Computed values

non-crystalline InGaZnO4, Zn atom (bonded to 4 O; 3.83 Å from the defect) at an O vacancy (charge +2; the missing O was bonded to 2 In and 1 Ga; nearest metals Ga at 2.4 Å, In at 2.5 Å, In at 2.5 Å, Ga at 3.0 Å and Zn at 3.1 Å) | r²SCAN (remark: such values missed their lab check; a learned potential made the glass) | quadrupole coupling C_Q of ⁶⁷Zn 28.7 MHz | field-gradient asymmetry η 0.46
a-In–Ga–Zn–O with cation ratio In:Ga:Zn = 1:1:4, Zn atom (neighbours O at 1.89, 1.90 and 1.95 Å; nearest metal Zn at 3.11 Å; 2.48 Å from the defect) at an O vacancy (charge +2; the missing O was bonded to 1 In and 3 Zn; nearest metals In at 1.6 Å, Zn at 2.5 Å, Zn at 2.5 Å, Zn at 2.7 Å and Ga at 3.0 Å) | HSE06 on r²SCAN geometries (remark: such values missed their lab check; a learned potential made the glass) | quadrupole coupling C_Q of ⁶⁷Zn 50.2 MHz | field-gradient asymmetry η 0.17
amorphous In-Ga-Zn oxide (In:Ga:Zn = 1:3:6), Zn atom (bonded to 4 O at 1.89 to 2.21 Å), defect-free, quenched sample 3 | r²SCAN (remark: such values missed their lab check; a learned potential made the glass) | quadrupole coupling C_Q of ⁶⁷Zn 33.1 MHz | field-gradient asymmetry η 0.70